Calculated properties

| Formula | System | Functional | Remark | Result |
|---|---|---|---|---|
| In₂O₃ in the amorphous phase | In atom (bonded to 5 O; 3.24 Å from the defect) at interstitial H (charge +1; as a hydroxyl; nearest metals In at 2.6 Å, In at 2.7 Å, In at 2.8 Å, In at 2.9 Å and In at 3.1 Å) | HSE06 on r²SCAN geometries | such values missed their lab check, which had only other elements; a learned potential made the glass | C_Q (e²qQ/h) of ¹¹⁵In -216 MHz |
| a-InGaZnO₄ (cooling rate 3 K/ps) | In atom (with a share of the trapped electrons; neighbours O at 2.13, 2.20, 2.23, 2.35 and 2.46 Å; nearest metal Ga at 2.72 Å; 3.21 Å from the defect) at interstitial H (charge -1; as a hydroxyl; nearest metals Ga at 2.6 Å, Ga at 2.6 Å, Zn at 3.1 Å, Zn at 3.1 Å and Zn at 3.2 Å) | DFT-r2SCAN | such values missed their lab check, which had only other elements; a learned potential made the glass; metals trap two of the electrons, and in HSE06 such forms are almost never as stable as charge +1; includes a lasting rearrangement of the glass | C_Q (e²qQ/h) of ¹¹⁵In -196 MHz; asymmetry η_Q of the quadrupole coupling tensor 0.61 |
| amorphous In-Ga-Zn oxide (In:Ga:Zn = 3:2:1) | In atom (bonded to 5 O; to 6 O without the defect; 2.25 Å from the defect) at an O vacancy (charge 0; the missing O was bonded to 2 In and 1 Ga; nearest metals In at 1.8 Å, In at 2.3 Å, Ga at 2.6 Å, Ga at 3.0 Å and Ga at 3.3 Å) | LAK on r²SCAN geometries | such values missed their lab check, which had only other elements; a learned potential made the glass; it may ionize in a larger cell | C_Q (e²qQ/h) of ¹¹⁵In -191 MHz |
| amorphous In-Ga oxide (In:Ga = 1:5) | In atom (bonded to 5 O; 3.35 Å from the defect) at an O vacancy holding one H (charge -1; as H on metal; the missing O was bonded to 1 In and 3 Ga; nearest metals Ga at 1.5 Å, Ga at 2.1 Å, Ga at 2.1 Å, In at 2.3 Å and In at 3.5 Å) | DFT-r2SCAN | such values missed their lab check, which had only other elements; a learned potential made the glass; metals trap two of the electrons, and in HSE06 such forms are almost never as stable as charge +1 | C_Q (e²qQ/h) of ¹¹⁵In 267 MHz; asymmetry η_Q of the quadrupole coupling tensor 0.43 |
| In-Ga-Zn oxide (amorphous, 3:1:1 metal atomic ratio) | In atom (bonded to 4 O and 1 H; to 5 O without the defect; 1.87 Å from the defect) at an O vacancy holding two H (charge 0; as two H on metals; the missing O was bonded to 3 In; nearest metals In at 2.0 Å, In at 2.2 Å, In at 2.5 Å, Zn at 2.6 Å and In at 3.6 Å) | LAK on r²SCAN geometries | such values missed their lab check, which had only other elements; a learned potential made the glass | C_Q (e²qQ/h) of ¹¹⁵In 185 MHz |
| In-Ga-Zn oxide (amorphous, 2:3:1 metal atomic ratio) | In atom (bonded to 4 O at 2.05 to 2.07 Å), defect-free, quenched sample 2 | DFT-r2SCAN | such values missed their lab check, which had only other elements; a learned potential made the glass | C_Q (e²qQ/h) of ¹¹⁵In -191 MHz; asymmetry η_Q of the quadrupole coupling tensor 0.70 |
| non-crystalline In-Zn oxide of metal composition In:Zn = 1:2 | In atom (bonded to 6 O; 2.25 Å from the defect) at an O vacancy holding two H (charge 0; as two H on metals; the missing O was bonded to 4 In; nearest metals In at 2.3 Å, In at 2.6 Å, In at 2.6 Å, In at 2.8 Å and Zn at 3.0 Å) | HSE06 on r²SCAN geometries | such values missed their lab check, which had only other elements; a learned potential made the glass | C_Q (e²qQ/h) of ¹¹⁵In -140 MHz |
| non-crystalline In-Zn oxide of metal composition In:Zn = 5:1 | In atom (bonded to 5 O at 2.08 to 2.28 Å) (the higher in coupling of 2 such), defect-free, quenched sample 1 | HSE06 on r²SCAN geometries | such values missed their lab check, which had only other elements; a learned potential made the glass | C_Q (e²qQ/h) of ¹¹⁵In 236 MHz |
| In-Ga-Zn oxide (amorphous, 1:3:2 metal atomic ratio) | In atom (bonded to 6 O at 2.16 to 2.30 Å), defect-free, quenched sample 1 | LAK on r²SCAN geometries | such values missed their lab check, which had only other elements; a learned potential made the glass | C_Q (e²qQ/h) of ¹¹⁵In 120 MHz |
| In-Ga-Zn oxide (amorphous, 2:1:1 metal atomic ratio) | In atom (bonded to 4 O; to 5 O without the defect; 2.68 Å from the defect) at an O vacancy holding one H (charge +1; as H on metal; the missing O was bonded to 4 In; nearest metals In at 2.0 Å, In at 2.3 Å, In at 2.5 Å, In at 2.7 Å and In at 3.6 Å) | HSE06 on r²SCAN geometries | such values missed their lab check, which had only other elements; a learned potential made the glass | C_Q (e²qQ/h) of ¹¹⁵In -282 MHz |
| non-crystalline In-Zn oxide of metal composition In:Zn = 1:5 | In atom (bonded to 6 O; 3.72 Å from the defect) at an O vacancy holding one H (charge +1; as H on metal; the missing O was bonded to 4 Zn; nearest metals Zn at 1.8 Å, Zn at 1.8 Å, Zn at 2.4 Å, Zn at 2.9 Å and Zn at 3.1 Å) | LAK on r²SCAN geometries | such values missed their lab check, which had only other elements; a learned potential made the glass | C_Q (e²qQ/h) of ¹¹⁵In 186 MHz |
| non-crystalline In-Ga oxide of metal composition In:Ga = 1:1 | In atom (bonded to 6 O at 2.07 to 2.65 Å), defect-free, quenched sample 1 | LAK on r²SCAN geometries | such values missed their lab check, which had only other elements; a learned potential made the glass | C_Q (e²qQ/h) of ¹¹⁵In 232 MHz |
| non-crystalline In-Ga oxide of metal composition In:Ga = 3:1 | In atom (bonded to 5 O; to 6 O without the defect; 3.58 Å from the defect) at an O vacancy (charge +2; the missing O was bonded to 2 In and 1 Ga; nearest metals In at 2.4 Å, In at 2.5 Å, Ga at 3.0 Å, In at 3.2 Å and Ga at 3.4 Å) | HSE06 on r²SCAN geometries | such values missed their lab check, which had only other elements; a learned potential made the glass | C_Q (e²qQ/h) of ¹¹⁵In 231 MHz |
| amorphous In-Ga-Zn oxide (In:Ga:Zn = 10:1:1) | In atom (bonded to 5 O at 2.09 to 2.27 Å), defect-free, quenched sample 2 | DFT-r2SCAN | such values missed their lab check, which had only other elements; a learned potential made the glass | C_Q (e²qQ/h) of ¹¹⁵In -125 MHz; asymmetry η_Q of the quadrupole coupling tensor 0.49 |
| amorphous In-Zn oxide (In:Zn = 2:1) | In atom (neighbours O at 2.10, 2.12, 2.12 and 2.18 Å; H at 1.75 Å; nearest metal In at 3.22 Å; 1.75 Å from the defect) at interstitial H (charge -1; as H on metal; nearest metals In at 1.8 Å, In at 1.9 Å, Zn at 2.9 Å, In at 3.0 Å and Zn at 3.4 Å) | DFT-r2SCAN | such values missed their lab check, which had only other elements; a learned potential made the glass; usually not the lowest form at this charge; the sign means little, as η is near 1 | C_Q (e²qQ/h) of ¹¹⁵In -273 MHz; asymmetry η_Q of the quadrupole coupling tensor 0.95 |
| In-Ga-Zn oxide (amorphous, 5:1:6 metal atomic ratio) | In atom (neighbours O at 2.13, 2.19, 2.23, 2.26 and 2.32 Å; H at 1.87 Å; nearest metal In at 3.29 Å; 1.87 Å from the defect) at interstitial H (charge -1; as H on metal; nearest metals In at 1.9 Å, In at 1.9 Å, In at 2.8 Å, Zn at 3.0 Å and Zn at 3.2 Å) | HSE06 on r²SCAN geometries | such values missed their lab check, which had only other elements; a learned potential made the glass; usually not the lowest form at this charge; the sign means little, as η is near 1 | C_Q (e²qQ/h) of ¹¹⁵In 172 MHz; asymmetry η_Q of the quadrupole coupling tensor 0.92 |